{"compound": "VH4O2Cl2", "space_group": "C2/m", "method": "LDA+U", "remark": "not the ground state", "maximum site-projected spin moment [Bohr magnetons]": 2.593}
{"compound": "Ti3V3C5N", "space_group": "P4/mmm", "system": "neutral carbon-site vacancy (v_C) (site 1 of 3), supercell of 48 atoms", "method": "DFT-HSE06", "maximum site-projected spin moment [Bohr magnetons]": 1.211}
{"compound": "cesium iridium oxide (Cs3IrO4)", "space_group": "I4/mmm", "method": "optB88-vdW", "maximum site-projected spin moment [Bohr magnetons]": 0.933}
{"compound": "VS2N3Cl2", "space_group": "P-1", "system": "substitutional phosphorus impurity at the nitrogen site (P_N) (next to 1 S and 1 V), with 16.7% phosphorus", "method": "HSE06+D3(BJ)", "remark": "doubtful: differences from other cells or methods may come from unequal k-meshes, smearings or other settings", "maximum site-projected spin moment [Bohr magnetons]": 1.030}
{"compound": "Hf2VS6", "space_group": "R-3", "system": "sheet, 1 layer", "method": "HISS", "maximum site-projected spin moment [Bohr magnetons]": 1.067}
{"compound": "PaCl4", "space_group": "I41/amd", "method": "PBEsol+SOC", "remark": "doubtful", "maximum site-projected spin moment [Bohr magnetons]": 0.493, "maximum magnitude of the site-projected orbital moment [Bohr magnetons]": 1.053}
{"compound": "CuMoO4-III", "space_group": "P-1", "system": "(001) surface, 11.6 Å film", "method": "DFT-HSE06", "remark": "not the ground state; doubtful: two programs disagree under PBEsol", "maximum site-projected spin moment [Bohr magnetons]": 0.779}
{"compound": "CrN2", "space_group": "P-6m2", "system": "(11-20) surface, 9.4 Å film", "method": "r²SCAN+rVV10", "remark": "doubtful", "maximum site-projected spin moment [Bohr magnetons]": 2.457}